A surface Al atom (bonded to 6 Al, and to N of the adsorbate; 0.6 Å above the adsorbate-free surface's top heavy atom; one of 2 alike) beside intact adsorbed ZrCp(NMe2)3 on bare (111)-oriented aluminum surface (surface concentration Γ = 0.91 nm⁻²) was studied in r2SCAN+rVV10 (remark: partly dissociated, with a bond stretched by over 18%), where its shortest Al-Al bond distance equals 2.81 Å, its largest bond length d(Al–Al) equals 2.92 Å and its surface–adsorbate Al–N bond length equals 1.97 Å. Y-doped ferroelectric HfO$_{2}$ (Pca21, 12.5% cation substitution, 3.12% of O sites vacant for charge compensation) with dopants filling adjacent (001) cation planes one after another (mechanically free Hf$_{28}$Y$_{4}$O$_{62}$ cell, single-domain switching by way of Pbcm, oxygen traversing the cation layers) was studied in r2SCAN+rVV10 (remark: a more distorted form of the stress-free polar phase is lower; includes an atom's hop to another site), where its mean distance moved by the anions relative to the cations equals 0.771 Å and its average effective charge carried by an anion during switching equals -2.02 e.